Simulation summary

the aqueous cleavage of the Si-Si bond of SiH2(OH)-SiF3 (a cluster model of silicon) by HF2⁻, 3 further explicit waters, etchant at 1 mol/L, associative path; r2SCAN-D4/SMD//B3LYP-D4 (remark: this method missed its lab check; in ωB97M-V/SMD it lies below a neighboring minimum, so is no barrier from that side); Gibbs energy of the fourth transition state relative to the separated reactants (H transfer, 25 °C) -16.1 kJ/mol
scission by HF(aq) with HCl(aq) of the Si–N bond in the Si(NHSiH₃)₂F-NHSiH₃ cluster model of SiN_x, 3 further explicit waters, etchant at 1 mol/L, its parts already together, associative path; r2SCAN-D4/SMD//B3LYP-D4 (remark: this method missed its lab check; in ωB97M-V/SMD it lies below a neighboring minimum, so is no barrier from that side); Gibbs energy of the fourth transition state relative to the separated reactants (H transfer, 25 °C) -35.4 kJ/mol
Si–N hydrolysis at Si(NH₂)₂-NH in cyclic Si(NH₂)₂NH(SiH₂NH)₂ (silicon nitride cluster model, aq, H₃PO₄-assisted), 3 further explicit waters, etchant at 1 mol/L, associative path; LC-ωPBE-D3(BJ)/SMD//B3LYP-D4 (remark: this method missed its lab check); Gibbs energy of the fourth transition state relative to the separated reactants (H transfer, 25 °C) -28.3 kJ/mol; Gibbs energy of the fourth intermediate relative to the separated reactants (adduct, 25 °C) -41.8 kJ/mol; Gibbs energy of the fifth transition state relative to the separated reactants (Si-N breaks, 25 °C) -24.4 kJ/mol; Gibbs energy of the product complex relative to the separated reactants (25 °C) -90.5 kJ/mol
H₂F₃⁻-mediated Si–O bond scission in the SiO₂ model cluster SiF₃-OSi(OH)₃ in water, 3 further explicit waters, etchant at 1 mol/L, associative path; PBE0-D3(BJ)/SMD//B3LYP-D4 (remark: this method missed its lab check); Gibbs energy of the fourth transition state relative to the separated reactants (Si-O breaks and H transfer, 25 °C) -16.3 kJ/mol; Gibbs energy of the product complex relative to the separated reactants (25 °C) -51.3 kJ/mol
aqueous hydrolysis of the Si-N bond of SiF₃-NHSiH₃ (Si3N4 cluster model) assisted by ethylenediamine (EDA), 3 further explicit waters, etchant at 1 mol/L, associative path; r2SCAN-D4/SMD//B3LYP-D4 (remark: this method missed its lab check; in ωB97M-V/SMD it lies below a neighboring minimum, so is no barrier from that side); Gibbs energy of the fourth transition state relative to the separated reactants (H transfer, 25 °C) -30.1 kJ/mol; Gibbs energy of the fifth transition state relative to the separated reactants (Si-N breaks, 25 °C) -25.3 kJ/mol
reaction Si(SiH₃)F₂-SiH₃ + HF₂⁻ (Si-Si cleavage, aqueous, Si cluster model), 3 further explicit waters, etchant at 1 mol/L, associative path; ωB97M-V/C-PCM//B3LYP-D4 (remark: this method missed its lab check; in ωB97M-V/SMD it lies below a neighboring minimum, so is no barrier from that side); Gibbs energy of the fourth transition state relative to the separated reactants (2 H transfers, 25 °C) 27.6 kJ/mol
HF₂⁻-mediated Si–O bond scission in the SiO₂ model cluster SiF₃-OSi(OH)₃ in water, 3 further explicit waters, etchant at 1 mol/L, associative path; ωB97M-V/SMD//B3LYP-D4 (remark: this method missed its lab check); Gibbs energy of the fourth transition state relative to the separated reactants (Si-O breaks, 25 °C) -29.1 kJ/mol; Gibbs energy of the product complex relative to the separated reactants (25 °C) -57.2 kJ/mol
aqueous Si-N bond scission in Si(NH₂)₃-NHSiF₃ (a cluster representing silicon nitride) by HF in the presence of H₃O⁺, 3 further explicit waters, etchant at 1 mol/L, its parts already together, associative path; PBE0-D3(BJ)/SMD//B3LYP-D4 (remark: this method missed its lab check); Gibbs energy of the fourth transition state relative to the separated reactants (Si-F forms, 25 °C) -53.6 kJ/mol; Gibbs energy of the fourth intermediate relative to the separated reactants (adduct, 25 °C) -156.9 kJ/mol; Gibbs energy of the fifth transition state relative to the separated reactants (2 H transfers, 25 °C) -77.3 kJ/mol; Gibbs energy of the fifth intermediate relative to the separated reactants (adduct, 25 °C) -87.9 kJ/mol; Gibbs energy of the sixth transition state relative to the separated reactants (Si-N breaks, 25 °C) -81.9 kJ/mol; Gibbs energy of the product complex relative to the separated reactants (25 °C) -174.3 kJ/mol
oxidative attack of HO₂⁻ on the Si–Si bond of the Si(SiH₃)₂F–SiH₃ cluster model of Si in water, 3 further explicit waters, etchant at 1 mol/L, multistep oxidation; LC-ωPBE-D3(BJ)/SMD//B3LYP-D4 (remark: this method missed its lab check); Gibbs energy of the fourth transition state relative to the separated reactants (Si-O forms, Si-Si breaks, O-O breaks and H transfer, 25 °C) 18.6 kJ/mol; Gibbs energy of the product complex relative to the separated reactants (25 °C) -528.7 kJ/mol
H₃PO₄-mediated Si–N bond hydrolysis in Si(NH₂)₃–NHSi(CH₃)₃ (SiCN cluster model) in water, 3 further explicit waters, etchant at 1 mol/L, associative path; ωB97M-V/C-PCM//B3LYP-D4 (remark: this method missed its lab check); Gibbs energy of the fourth transition state relative to the separated reactants (Si-O forms, 25 °C) -5.8 kJ/mol; Gibbs energy of the fourth intermediate relative to the separated reactants (adduct, 25 °C) -39.5 kJ/mol; Gibbs energy of the fifth intermediate relative to the separated reactants (adduct, 25 °C) -67.6 kJ/mol; Gibbs energy of the sixth transition state relative to the separated reactants (H transfer, 25 °C) -47.9 kJ/mol; Gibbs energy of the sixth intermediate relative to the separated reactants (adduct, 25 °C) -66.8 kJ/mol; Gibbs energy of the seventh transition state relative to the separated reactants (Si-N breaks, 25 °C) -10.4 kJ/mol
neutral aqueous hydrolysis of Si(OSiH₃)₂F–OSiH₃ (a cluster mimicking SiO₂) at the Si–O bond, 3 further explicit waters, in pure water, associative path; r2SCAN-D4/SMD//B3LYP-D4 (remark: this method missed its lab check); Gibbs energy of the fourth transition state relative to the separated reactants (Si-O breaks, 25 °C) 52.1 kJ/mol; Gibbs energy of the product complex relative to the separated reactants (25 °C) 23.5 kJ/mol
aqueous cleavage of the Hf-O bond of Hf(OH)3-OTi(OH)3 (a cluster model of doped or mixed HfO2) by HF2⁻, 3 further explicit waters, etchant at 1 mol/L, a path on which the metal first binds the new group; ωB97M-V/SMD//B3LYP-D4 (remark: this method missed its lab check; includes the metal's uptake of water; the metal may hold too few waters; forms with a further bridge, which can be much lower, were left out); Gibbs energy of the fourth transition state relative to the separated reactants (Hf-O breaks, 25 °C) -54.9 kJ/mol; Gibbs energy of the product complex relative to the separated reactants (25 °C) -91.9 kJ/mol
scission by HF(aq) with H₃PO₄(aq) of the Si–N bond in the Si(NH₂)₃-N(SiH₃)₂ cluster model of SiN_x, 3 further explicit waters, etchant at 1 mol/L, its parts already together, associative path; LC-ωPBE-D3(BJ)/SMD//B3LYP-D4 (remark: this method missed its lab check); Gibbs energy of the fourth transition state relative to the separated reactants (H transfer, 25 °C) -91.8 kJ/mol; Gibbs energy of the fourth intermediate relative to the separated reactants (adduct, 25 °C) -95.3 kJ/mol; Gibbs energy of the fifth transition state relative to the separated reactants (Si-N breaks, 25 °C) -71.7 kJ/mol; Gibbs energy of the product complex relative to the separated reactants (25 °C) -127.8 kJ/mol
aqueous HO₂⁻ etch step that breaks the Ta-O bond of the Ta₂O₅ model cluster TaO(OH)₂-OTaO(OH)₂ but not the etchant's O-O bond, 3 further explicit waters, etchant at 1 mol/L, a path on which the metal first binds the new group; PBE0-D3(BJ)/SMD//B3LYP-D4 (remark: this method missed its lab check; no saddle was found, so a constrained structure stands in for it; in ωB97M-V/SMD it lies below a neighboring minimum, so is no barrier from that side; includes the metal's uptake of water; the metal may hold too few waters; forms with a further bridge, which can be much lower, were left out); Gibbs energy of the fourth transition state relative to the separated reactants (Ta-O breaks, 25 °C) -80.0 kJ/mol
Si–O bond-breaking reaction of HF with the aluminum silicate cluster Si(OH)₃-OAl(OH)₂(H₂O) in water, 3 further explicit waters, etchant at 1 mol/L, associative path; ωB97M-V/SMD//B3LYP-D4 (remark: this method missed its lab check; includes the metal's uptake of water; the metal may hold too few waters; forms with a further bridge, which can be much lower, were left out); Gibbs energy of the fourth transition state relative to the separated reactants (2 H transfers, 25 °C) 23.4 kJ/mol; Gibbs energy of the fourth intermediate relative to the separated reactants (adduct, 25 °C) 5.7 kJ/mol; Gibbs energy of the fifth transition state relative to the separated reactants (Si-O breaks, 25 °C) 12.8 kJ/mol; Gibbs energy of the product complex relative to the separated reactants (25 °C) -6.6 kJ/mol
the aqueous cleavage of the Si-O bond of SiF3-OSi(OSiH3)3 (a cluster model of SiO2) by F⁻, 3 further explicit waters, etchant at 1 mol/L, associative path; LC-ωPBE-D3(BJ)/SMD//B3LYP-D4 (remark: this method missed its lab check); Gibbs energy of the fourth transition state relative to the separated reactants (Si-O breaks, 25 °C) 1.8 kJ/mol; Gibbs energy of the product complex relative to the separated reactants (25 °C) -25.3 kJ/mol
reaction of H₃PO₄ with Ge(OH)F₂–OGe(OH)₃ (model compound for GeO₂) that cleaves the Ge–O linkage in aqueous solution, 3 further explicit waters, etchant at 1 mol/L, associative path; ωB97M-V/C-PCM//B3LYP-D4 (remark: this method missed its lab check; in ωB97M-V/SMD it lies below a neighboring minimum, so is no barrier from that side); Gibbs energy of the fourth transition state relative to the separated reactants (2 H transfers, 25 °C) -7.9 kJ/mol
the aqueous cleavage of the Ta-O bond of TaO(OH)2-OTaO(OH)2 (a cluster model of Ta2O5) by two HF, 3 further explicit waters, etchant at 1 mol/L, its parts already together, a path on which the metal first binds the new group; PBE0-D3(BJ)/SMD//B3LYP-D4 (remark: this method missed its lab check; includes the metal's uptake of water; the metal may hold too few waters; forms with a further bridge, which can be much lower, were left out); Gibbs energy of the fourth transition state relative to the separated reactants (2 H transfers, 25 °C) -72.9 kJ/mol; Gibbs energy of the fourth intermediate relative to the separated reactants (with the bond whole and a new group other than water on the metal, 25 °C) -115.8 kJ/mol; Gibbs energy of the fifth transition state relative to the separated reactants (2 H transfers, 25 °C) -72.9 kJ/mol; Gibbs energy of the fifth intermediate relative to the separated reactants (with the bond whole and a new group other than water on the metal, 25 °C) -82.2 kJ/mol; Gibbs energy of the product complex relative to the separated reactants (25 °C) -109.7 kJ/mol
HF-mediated Si–O bond hydrolysis in SiF₃–OSiH₃ (SiO₂ cluster model) in water, 3 further explicit waters, etchant at 1 mol/L, associative path; ωB97M-V/SMD//B3LYP-D4 (remark: this method missed its lab check); Gibbs energy of the fourth transition state relative to the separated reactants (Si-O breaks, 25 °C) 43.6 kJ/mol; Gibbs energy of the product complex relative to the separated reactants (25 °C) 26.8 kJ/mol
aqueous-phase F⁻ attack that cleaves the Si–N bond of the SiN_x model cluster Si(OH)₃-NH₂, 2 further explicit waters, etchant at 1 mol/L, associative path; ωB97M-V/SMD//B3LYP-D4 (remark: this method missed its lab check); Gibbs energy of the fourth transition state relative to the separated reactants (Si-N breaks, 25 °C) 9.3 kJ/mol; Gibbs energy of the product complex relative to the separated reactants (25 °C) -18.2 kJ/mol
Ta-O bond breaking by H₂O₂(aq), without O-O scission, in Ta₂O₅ modeled as a TaO(OH)₂-OTaO(OH)₂ cluster, 3 further explicit waters, etchant at 1 mol/L, a path on which the metal first binds the new group; LC-ωPBE-D3(BJ)/SMD//B3LYP-D4 (remark: this method missed its lab check; includes the metal's uptake of water; the metal may hold too few waters; forms with a further bridge, which can be much lower, were left out); Gibbs energy of the fourth transition state relative to the separated reactants (2 H transfers, 25 °C) -53.6 kJ/mol; Gibbs energy of the fourth intermediate relative to the separated reactants (with the bond whole and a new group other than water on the metal, 25 °C) -95.5 kJ/mol; Gibbs energy of the fifth transition state relative to the separated reactants (Ta-O breaks, 25 °C) -41.2 kJ/mol; Gibbs energy of the product complex relative to the separated reactants (25 °C) -56.0 kJ/mol
the aqueous cleavage of the Si-N bond of Si(NHSiH3)2F-NHSiH3 (a cluster model of silicon nitride) by HF with H3O⁺, 3 further explicit waters, etchant at 1 mol/L, its parts already together, associative path; DLPNO-CCSD(T)/CBS//B3LYP-D4 plus ωB97M-V/SMD solvation (remark: this method missed its lab check; in ωB97M-V/SMD it lies below a neighboring minimum, so is no barrier from that side); Gibbs energy of the fourth transition state relative to the separated reactants (H transfer, 25 °C) -41.0 kJ/mol
aqueous hydrolysis of the Si–O bond in the Al silicate model cluster Si(OH)₃-OAl(OH)₂(H₂O) with the assistance of H₃PO₄, 3 further explicit waters, etchant at 1 mol/L, associative path; ωB97M-V/SMD//B3LYP-D4 (remark: this method missed its lab check; includes the metal's uptake of water; the metal may hold too few waters; forms with a further bridge, which can be much lower, were left out); Gibbs energy of the fourth transition state relative to the separated reactants (Si-O breaks, 25 °C) 57.6 kJ/mol; Gibbs energy of the product complex relative to the separated reactants (25 °C) 23.4 kJ/mol
H₃PO₄-mediated Si–O bond hydrolysis in Si(OH)F₂–OSiH₃ (SiO₂ cluster model) in water, 3 further explicit waters, etchant at 1 mol/L, associative path; LC-ωPBE-D3(BJ)/SMD//B3LYP-D4 (remark: this method missed its lab check); Gibbs energy of the fourth transition state relative to the separated reactants (Si-O breaks, 25 °C) 59.3 kJ/mol; Gibbs energy of the product complex relative to the separated reactants (25 °C) 38.4 kJ/mol
Hf-O cleavage reaction in the wet etch of Hf silicate by aqueous HF₂⁻ (model cluster Hf(OH)₃-OSi(OH)₃), 3 further explicit waters, etchant at 1 mol/L, a path on which the metal first binds the new group; ωB97M-V/SMD//B3LYP-D4 (remark: this method missed its lab check; no saddle was found, so a constrained structure stands in for it; includes the metal's uptake of water; the metal may hold too few waters; forms with a further bridge, which can be much lower, were left out); Gibbs energy of the fourth transition state relative to the separated reactants (Hf-O breaks, 25 °C) -60.0 kJ/mol
aqueous Si-Ge scission with F⁻ as the etching species (SiF₃-GeH₃ cluster for SiGe), 3 further explicit waters, etchant at 1 mol/L, associative path; r2SCAN-D4/SMD//B3LYP-D4 (remark: this method missed its lab check); Gibbs energy of the fourth transition state relative to the separated reactants (2 H transfers, 25 °C) -9.5 kJ/mol; Gibbs energy of the product complex relative to the separated reactants (25 °C) -118.4 kJ/mol
hydrolytic Si–N scission mediated by aqueous H₂SO₄ in a Si(NH₂)₃-NH₂ cluster representing silicon nitride, 3 further explicit waters, etchant at 1 mol/L, its parts already together, associative path; ωB97M-V/C-PCM//B3LYP-D4 (remark: this method missed its lab check); Gibbs energy of the fourth transition state relative to the separated reactants (Si-N breaks, 25 °C) -74.9 kJ/mol; Gibbs energy of the product complex relative to the separated reactants (25 °C) -179.0 kJ/mol
the aqueous cleavage of the Si-N bond of Si(NH2)2F-NHSiH3 (a cluster model of silicon nitride) by HF2⁻, 2 further explicit waters, etchant at 1 mol/L, associative path; r2SCAN-D4/SMD//B3LYP-D4 (remark: this method missed its lab check; in ωB97M-V/SMD it lies below a neighboring minimum, so is no barrier from that side); Gibbs energy of the fourth transition state relative to the separated reactants (H transfer, 25 °C) -5.0 kJ/mol
aqueous hydrolysis of the Si-N bond of Si(NH₂)₂F-NHSiH₃ (Si3N4 cluster model) assisted by ethylenediamine (EDA), 3 further explicit waters, etchant at 1 mol/L, associative path; r2SCAN-D4/SMD//B3LYP-D4 (remark: this method missed its lab check; in ωB97M-V/SMD it lies below a neighboring minimum, so is no barrier from that side); Gibbs energy of the fourth transition state relative to the separated reactants (Si-N breaks, 25 °C) 11.9 kJ/mol
Si–O bond cleavage in SiF₃-OSi(OSiH₃)₃ (a cluster model of SiO₂) by HF together with H₃O⁺ in aqueous solution, 3 further explicit waters, etchant at 1 mol/L, its parts already together, associative path; ωB97M-V/SMD//B3LYP-D4 (remark: this method missed its lab check); Gibbs energy of the fourth transition state relative to the separated reactants (Si-O breaks, 25 °C) 43.4 kJ/mol; Gibbs energy of the product complex relative to the separated reactants (25 °C) 32.7 kJ/mol
the aqueous cleavage of the Si-O bond of SiF3-OSi(OH)3 (a cluster model of SiO2) by HF with HCl, 3 further explicit waters, etchant at 1 mol/L, its parts already together, associative path; PBE0-D3(BJ)/SMD//B3LYP-D4 (remark: this method missed its lab check); Gibbs energy of the fourth transition state relative to the separated reactants (Si-O breaks, 25 °C) 30.0 kJ/mol; Gibbs energy of the product complex relative to the separated reactants (25 °C) 23.9 kJ/mol
the aqueous cleavage of the Si-N bond of Si(NH2)2(OH)-N(SiH3)2 (a cluster model of silicon nitride) by water (helped by H3PO4), 3 further explicit waters, etchant at 1 mol/L, associative path; r2SCAN-D4/SMD//B3LYP-D4 (remark: this method missed its lab check; in ωB97M-V/SMD it lies below a neighboring minimum, so is no barrier from that side); Gibbs energy of the fourth transition state relative to the separated reactants (H transfer, 25 °C) -62.0 kJ/mol; Gibbs energy of the seventh transition state relative to the separated reactants (H transfer, 25 °C) -18.3 kJ/mol